Calculated properties

r²SCAN+rVV10 predicts that the reaction MeSO3H → CH3SO3* + H* (MeSO3H = methanesulfonic acid) on a-Si3N4 with 4.3 NH2/nm² and 4.3 NH/nm² (1.16 nm² supercell) (remark: not checked against measurements; its edge-sharing tetrahedra may be unusually reactive; one patch of a glass that a learned potential made; the slab has a lower form) has a reaction energy with the products still adsorbed, referenced to the separated reactants of -1.86 eV.
hybrid DFT (HSE06) gives a phosphorus atom occupying an oxygen lattice site in alpha-Al2O3 (charge 0, spin 1/2, about C2 symmetry, nucleus: Al with 5 O at 1.79 to 2.14 Å and 1 P at 2.24 Å, 2.24 Å from the atom with the most spin, mean of 2 alike) (remark: the isotropic part lacks core polarization) a smallest-magnitude principal component of A(²⁷Al) of 51.9 MHz, an intermediate-magnitude principal value of the ²⁷Al hyperfine tensor of 52.1 MHz and a largest-magnitude principal value of the ²⁷Al hyperfine tensor of 71.2 MHz.
hybrid DFT (HSE06) predicts that a nitrogen atom occupying an oxygen lattice site in GaInO4Zn (space group P2/m) (Ga and Zn ordered in rows, charge +1, spin 1, on the O site with 2 Ga and 2 Zn at a mean 1.99 Å, about Cs symmetry, nucleus: Zn with 3 O at 1.95 to 1.97 Å and 1 N at 2.04 Å, 2.04 Å from the atom with the most spin, mean of 2 alike) (remark: this charge is never the stable one) has an eQV_zz/h (⁶⁷Zn) of 22.3 MHz, a quadrupolar asymmetry parameter η_Q of 0.50, a net unpaired spin inside the atomic Voronoi polyhedron of 0.050 electrons, a local s-channel spin population (PAW-sphere projection) of -0.008 electrons, a l = 1 component of the spin population in the atom's PAW sphere of 0.009 electrons and a d-orbital spin population in the atom's PAW sphere of 0.049 electrons.
RPBE//r²SCAN+rVV10 predicts that the reaction BCl* → B* + Cl* (decomposition of an adsorbed fragment; the group's Cl moves to a surface Si atom that is two bonds from its site) bridging the two atoms of one dimer (Si and Si) on Si(001)-(2×1) with no spectator adsorbates around the reaction site (2.36 nm² surface cell) (remark: not checked against measurements) has a reaction energy ΔE of 0.61 eV.
harmonic transition-state theory on RPBE//rev-vdW-DF2 predicts that the reaction Ru(EtCp)(dmpd)* + H* → Ru(dmpd)* + EtCpH* on Ru(0001) precovered with 5.0 H per nm² (1.59 nm² cell, EtCpH: 1-ethylcyclopentadiene, dmpd: 2,4-dimethylpentadienyl) (remark: the search may have missed a lower arrangement of the layer; the path may rise further; only an estimate, as no saddle converged; may be too fast, as any rise to the separated fragments isn't counted) has a log10 of the forward rate constant in site⁻¹ s⁻¹ at 200 °C and unit coverages of 1.8, a log10 of the forward rate constant in site⁻¹ s⁻¹ at 300 °C and unit coverages of 3.7 and a log10 of the forward rate constant in site⁻¹ s⁻¹ at 400 °C and unit coverages of 5.1.
r²SCAN molecular dynamics gives one impact of a neutral 6.8 eV Xe atom on clean (111)-oriented platinum surface (30° off normal, 0 K slab, initial line of flight 1.91 and 0.58 Å from two Pt atoms of the top layer, depth z positive into the slab from the outermost host atom) (remark: one trajectory, not a mean) an instantaneous slab kinetic energy (t = 161.7 fs) of 1.98 eV, an instantaneous slab kinetic energy (t = 197.7 fs) of 1.99 eV, an instantaneous slab kinetic energy (t = 233.7 fs) of 1.35 eV, an instantaneous slab kinetic energy (t = 269.7 fs) of 1.42 eV, an instantaneous slab kinetic energy (t = 305.7 fs) of 1.75 eV and an instantaneous slab kinetic energy (t = 347.7 fs) of 2.27 eV.
DD-r²SCAN predicts that an iron atom occupying a silicon lattice site in N2OSi2 (space group Cmc2_1) (most favourable atomic arrangement for each defect charge) (remark: the supercell may bias an open shell's anisotropy; not checked against measurements) has a biaxial strain coefficient of the formation energy, (001) plane, tensile strain positive, charge state q = 0 of -140 meV/% and a slope of defect formation energy vs. axial tensile strain, uniaxial stress in the [100] direction, q = 0 of -71 meV/%.
hybrid DFT (HSE06) predicts that a native nitrogen interstitial neighboring a native nitrogen interstitial in alpha-GaN (most favourable atomic arrangement for each defect charge) (remark: not checked against measurements) has a ΔE_f (q = 0) at a hydrostatic volume change ΔV/V_0 = -1.5% of 365 meV, a ΔE_f (q = 0) at a hydrostatic volume change ΔV/V_0 = +1.5% of -356 meV, a formation enthalpy change of the defect in charge state 0 with -2% equibiaxial strain in the (001) plane of 658 meV, a formation enthalpy change of the defect in charge state 0 with +2% equibiaxial strain in the (001) plane of -642 meV, an E_form(ε = -1%) − E_form(ε = 0), uniaxial σ ∥ [100], q = 0, lowest-energy orientation of 14 meV and an E_form(ε = +1%) − E_form(ε = 0), uniaxial σ ∥ [100], q = 0, lowest-energy orientation of -176 meV.
PBEsol on r²SCAN+rVV10 geometries gives the TiN/o-Hf0.5Zr0.5O2/TiN stack in short circuit ((001)-oriented Pca2_1 film, Ti-terminated (111) electrodes) (8 cation planes thick, ordered alloy, rock-salt TiN strained to fit the film, abrupt single-domain model, polarization counted from cubic fluorite, with 1/2 F added for each outermost cation at its top interface) (remark: not checked against measurements; sensitive to spin; such voltages were far off in lab checks, mostly with the wrong sign) a built-in potential at zero displacement field (top minus bottom electron barrier) of -0.07 V.
r²SCAN-D4//ωB97X-D3(BJ) gives the gas-phase dissociative electron attachment e⁻ + WOCl4(OMe2) → WOCl3(OMe2) + Cl⁻ (remark: not checked against measurements) a thermochemical threshold at 0 K of -0.72 eV.
ωB97M-V//ωB97X-D3(BJ) gives the gas-phase reaction Si(OCH3)3(CH2CH2CH3) + Si(NH2)4 → Si(NH2)3(NHSi(OCH3)2(CH2CH2CH3)) + CH3OH (second reactant: a molecular model of an amino group; surface modeled: silicon nitride) (remark: not checked against measurements) a H(products) − H(reactants) at 298 K of 30.1 kJ/mol, a molar Gibbs energy change on reaction at 100 °C and a pressure of 1 bar of 34.6 kJ/mol, a molar Gibbs energy change on reaction at 200 °C and a pressure of 1 bar of 36.0 kJ/mol, a molar Gibbs energy change on reaction at 300 °C and a pressure of 1 bar of 37.5 kJ/mol and a molar Gibbs energy change on reaction at 400 °C and a pressure of 1 bar of 39.1 kJ/mol.
r²SCAN+rVV10 predicts that one Pt atom on free-standing monolayer h-BN with a single B vacancy, at 2% biaxial tension (where it lands) has a Pt Bader charge of 0.79 e, a Hirshfeld moment on Pt of 0.57 μB, a total magnetic moment of 1 μB and a distance of closest approach between Pt and N atoms of 1.91 Å.